Simulation summary

pyridine adsorbed on Ge(111), with one Cl on each top Ge atom, not dissociated, surface concentration 0.80E14 cm-2; r2SCAN+rVV10; total Bader charge summed over the adsorbate atoms, net of nuclear charge 0.03 e; vacuum level shift upon adsorption -0.18 eV